Simulation summary

- W3MoSeTe7 (space group No. 156): HSE06 computed largest gap near E_F 1.022 eV, computed electronic gap between occupied and empty levels 1.022 eV
- Y3Sc4N7 (space group Immm), neutral Y vacancy (site 2 of 2), 28-atom cell: TM (remark: doubtful: the moment doesn't fit the electron count, so bands are partly filled on this k-mesh) net magnetic moment of the simulation cell (spin only) 2.039 Bohr magnetons, max. atomic spin moment m_s 0.302 Bohr magnetons